First-principles data

[r2SCAN+rVV10] a parallel bilayer of GaSe in AbbA AbbA stacking, under a vertical pressure of 2 GPa, sites lettered from the bottom, anions in capitals (remark: not checked against measurements): relative energy (enthalpy) with respect to AbbA BccB stacking = 161.52 meV per unit cell, interlayer separation measured between the facing planes of atoms = 3.617 angstrom